crystal; space group; system; functional; computed max. energy gap near EF [eV]; computed energy gap between occupied and unoccupied states [eV]
Mg3HgS2Se2; Pmm2; neutral S-on-Se antisite (next to 2 Hg and 2 Mg), 32-atom cell; HSE06@PBE; 2.314; 2.314